{"formula": "Ti9Se2(010) on TiS2(0001)", "xc": "r²SCAN+rVV10", "remark": "this method failed a lab check: work of separation", "work per unit area to separate the interface into two free surfaces [J/m²]": 1.95}
{"formula": "Fe3Al(111) on Fe(111), fit 3", "xc": "r²SCAN+rVV10", "work per unit area to separate the interface into two free surfaces [J/m²]": 6.17, "shortest nearest-neighbour distance across the interface [angstrom]": 2.42, "Φ(film) − Φ(substrate) [eV]": -0.0557}
{"formula": "Pm-3m KMgH3(110) on Fd-3m La2Zr2O7(110)", "xc": "r²SCAN+rVV10", "work per unit area to separate the interface into two free surfaces [J/m²]": 0.724, "shortest nearest-neighbour distance across the interface [angstrom]": 2.14, "interface dipole potential [eV]": 0.907}
{"formula": "InSe(0001) [P-6m2]/BaHI(001)", "xc": "r²SCAN+rVV10 with HSE06 band edges", "valence-band offset (film minus the substrate) [eV]": 0.608, "conduction-band offset (film minus the substrate) [eV]": -1.78}
{"formula": "orthorhombic SrZrO3(001) on LiAlGe(110)", "xc": "r²SCAN+rVV10", "work per unit area to separate the interface into two free surfaces [J/m²]": 1.82, "shortest nearest-neighbour distance across the interface [angstrom]": 1.85, "interface dipole potential [eV]": -1.72}
{"formula": "bilayer YSe3", "xc": "r²SCAN+rVV10", "remark": "this method failed a lab check: work of separation", "energy per unit area required to separate the layers [J/m²]": 0.368}
{"formula": "TiN(100) contact to 1L-PtS2", "xc": "r²SCAN+rVV10 with HSE06 band edges", "remark": "this method failed a lab check: a barrier's change between two contacts, against spectra", "Schottky barrier Φn [eV]": 0.649, "Schottky barrier Φp [eV]": 2.00}
{"formula": "ZrH2(112) on ZnFe2O4(110)", "xc": "r²SCAN+rVV10", "remark": "this method failed a lab check: work of separation", "work per unit area to separate the interface into two free surfaces [J/m²]": 2.63}